Simulation summary

When gaseous Cr(CO)4(N2)⁺ (quartet, cation of: tetracarbonyl(dinitrogen)chromium) is calculated with r2SCAN-D4//ωB97X-D3(BJ) (remark: a ground state's spin is unsure), the relative electronic energy of the doublet state (quartet = 0) is -0.06 eV.